Q: What does HSE03 give for ZrHfNbN₃ (space group P3m1) (biaxially strained by -2.25% in the (0001) plane)?
A: The volume is 11.1 Å³ per atom.

Q: What does PBEsol give for Sc2Ru4BCSi2 (space group Amm2)?
A: The volume is 13.1 Å³ per atom.

Task: estimate the PBEsol result for CuAgZnSiSTe₃ (space group P1).
Answer: volume 25.0 Å³ per atom

Task: estimate the PBEsol result for Ni₂AuGa (space group P4/mmm).
Answer: volume 12.8 Å³ per atom

Task: estimate the OFR2 result for Ba₂TiGeO₆ (space group Fm3̄m).
Answer: volume 12.2 Å³ per atom

Task: estimate the HISS result for epsilon-tricobalt nitride (remark: doubtful: the cell isn't fully relaxed).
Answer: volume 10.8 Å³ per atom

Q: What does GFN1-xTB (tight binding) give for Ti₃VC₂N₂ (space group Cmmm)?
A: The volume is 8.9 Å³ per atom.

Q: What does BEEF-vdW give for Mo6RuAg (space group Pm-3)?
A: The volume is 15.9 Å³ per atom.

Q: What does HSE06 give for MgSc2N (space group R-3m)?
A: The volume is 17.6 Å³ per atom.

Task: estimate the PBEsol result for MgZrSb (space group P4/nmm).
Answer: volume 22.7 Å³ per atom

Task: estimate the rSCAN result for HfNb₃C₄ (space group Pm3̄m).
Answer: volume 11.6 Å³ per atom

Q: What does r2SCAN give for Fr₂RbBiH₆ (space group Fm3̄m)?
A: The volume is 24.6 Å³ per atom.